Computed values

compound  symmetry  case  theory  remark  result  expt.
AlAuCuNi  F-43m, No. 216  -  EAM (force field)  without LO-TO splitting  highest Γ-point phonon frequency 250 cm⁻¹  -
Co2TiO5  Cmcm  -  r2SCAN meta-GGA  -  net magnetic moment μ 0.00 Bohr magnetons per atom  -
InAlSb2  P3m1  -  GW (G0W0@LDA)  -  theoretical minimum direct band gap 0.863 eV  -
PdNi6  Immm  +1.6% biaxial strain in the (010) plane  DFT (PBEsol)  -  net magnetic moment μ 0.60 Bohr magnetons per atom  -
Hf3N5Nb2  R-3m, No. 166  ε_[1-100] = -1%, uniaxial  DFT (PBEsol)  -  density of states N(E) averaged over approximately E_F ± 0.2 eV 0.344 states/eV per atom; strain energy 1.323 meV per atom; longitudinal stress in uniaxial tension (+) or compression (−) -3.825 GPa  -
AlAs2Ga4InP4  Cm, No. 8  -1% (100) biaxial strain  MACE-MPA-0 (machine-learned potential)  -  strain energy 2.253 meV per atom; average in-plane stress (σ_xx + σ_yy)/2 (tensile > 0) -1.639 GPa  -
wurtzite CSi  -  -  GW (G0W0@LDA)  -  theoretical band gap E_g 3.22 eV  band gap 3.33 eV (2H, indirect, exciton gap)
ZrSi3C2Ge2  P3m1  at 6 GPa  rev-vdW-DF2  -  unit-cell edge length a 3.053 Å; cell parameter along the c axis 14.33 Å; density ρ 4.948 g/cm3; mean nearest-neighbour distance 2.119 Å; mean first-shell distance ⟨R⟩ for the Zr site 2.216 Å  -
Hf2O6PbSr  P4/mmm, No. 123  -  MACE-MPA-0 (machine-learned potential)  -  formation energy from the elements -3.12 eV per atom  -
CoIr  C2/m, No. 12  -  DFT (PBEsol)  -  density of states N(E) averaged over approximately E_F ± 0.2 eV 1.253 states/eV per atom; avg. Fermi velocity v_F 3.036 10⁵ m/s; spin polarization ratio near the Fermi energy 2.00 %; max. atomic spin moment m_s 1.505 μB  -
BiO3Ru  R3m, No. 160  -  DFT-LDA  -  formation energy from the elements -1.21 eV per atom  -
cubic double perovskite Ba2BiO6Ta  -  -  DFT (PBE)  -  density ρ 7.761 g/cm3; mean nearest-neighbour distance 2.245 Å; unit-cell edge length a 8.666 Å; mean distance between the barium site and the 12 closest atoms 3.069 Å  -